Simulation summary

| crystal | system | functional | remark | result |
|---|---|---|---|---|
| a-InGaZnO4 cooled at a rate of 3 × 10¹² K/s | O atom (bonded to 1 In, 1 Ga and 2 Zn; 3.96 Å from the defect) at interstitial H (charge +1; as a hydroxyl; nearest metals Ga at 2.3 Å, Ga at 2.6 Å, In at 2.8 Å, In at 3.1 Å and In at 3.1 Å) | LAK on r²SCAN geometries | such values missed their lab check; a learned potential made the glass | C_Q (e²qQ/h) of ¹⁷O 3.39 MHz |
| the reaction Ru(chd)* + O* → Ru(cyclo[CH2CHCHCHCHCH])* + OH* on Ru(10-11) | chd: 1,3-cyclohexadiene | rev-vdW-DF2 | - | d(C–H) at the transition state for the bond being cleaved 1.49 Å; forming H-O bond distance at the TS 1.25 Å; imaginary frequency of the transition state (magnitude, rigid slab) 1389 cm-1; net Bader charge on the adsorbate in the activated complex -0.52 e; E_ZPE(TS) − E_ZPE(IS) -0.12 eV |
| tricarbonyl(1,3-cyclohexadiene)ruthenium adsorbed on Si0.5Ge0.5(100)-(2×1), with one H on each dimer atom | 0.82 intact molecules per nm² | r²SCAN+rVV10 | one random arrangement of the alloy | shortest non-bonded adsorbate O to surface Ge distance 3.41 Å |
| homogeneous gas reaction SiH3Cl + H → SiH3 + HCl (abstraction by H) | - | transition-state theory with Eckart tunneling on ωB97M-V//ωB97X-D3(BJ) | a lower saddle may exist | log10 of the high-pressure-limit rate constant (cm³ molecule⁻¹ s⁻¹) at 100 °C -22.4; log10 of the high-pressure-limit rate constant (cm³ molecule⁻¹ s⁻¹) at 200 °C -19.8; log10 of the high-pressure-limit rate constant (cm³ molecule⁻¹ s⁻¹) at 300 °C -18.1; log10 of the high-pressure-limit rate constant (cm³ molecule⁻¹ s⁻¹) at 400 °C -16.9 |